Cu2Mn3TiS8 [R-3m, No. 166]
functional: r2SCAN meta-GGA
formation energy per atom: -0.93 eV atom⁻¹

Y4ZrN5 [C2/m, No. 12]
functional: r2SCAN meta-GGA
formation energy per atom: -1.97 eV atom⁻¹

Sc2Ru12P7 [P-6, No. 174]
functional: r2SCAN meta-GGA
formation energy per atom: -0.78 eV atom⁻¹

Sr3CdO4 [Cmmm]
functional: r2SCAN meta-GGA
formation energy per atom: -2.52 eV atom⁻¹

AgBiO2 [P21/m]
functional: vdW-DF3-opt2
formation energy per atom: -0.89 eV atom⁻¹

Ga2AlN3 [Cmc21, No. 36]
functional: r2SCAN meta-GGA
formation energy per atom: -0.98 eV atom⁻¹

Zr2NiGa3 [Cm]
functional: r2SCAN meta-GGA
formation energy per atom: -0.65 eV atom⁻¹

Zr3ZnB [Cmcm, No. 63]
functional: r2SCAN meta-GGA
formation energy per atom: -0.37 eV atom⁻¹

Ni3SeO6 [R3, No. 146]
functional: r²SCAN+U
formation energy per atom: -1.04 eV atom⁻¹

Sc4Bi3Se [Cmmm, No. 65]
functional: r2SCAN meta-GGA
formation energy per atom: -1.05 eV atom⁻¹

Sc3Ge4 [Cmcm, No. 63]
functional: GGA-PBEsol
formation energy per atom: -0.78 eV atom⁻¹

AlTi2V2N3 [P63/mmc, No. 194]
functional: GGA-PBEsol
formation energy per atom: -1.41 eV atom⁻¹

BaAu2SiSe4 [C2221, No. 20]
functional: r²SCAN+rVV10
formation energy per atom: -0.85 eV atom⁻¹

Li3Zn [Fm-3m, No. 225]
functional: r²SCAN+rVV10
formation energy per atom: -0.06 eV atom⁻¹

BaZn2O3 [Cmc21, No. 36]
functional: HSE06 hybrid DFT
formation energy per atom: -1.91 eV atom⁻¹

CaMgZnAs2 [P3m1, No. 156]
functional: r2SCAN meta-GGA
formation energy per atom: -0.97 eV atom⁻¹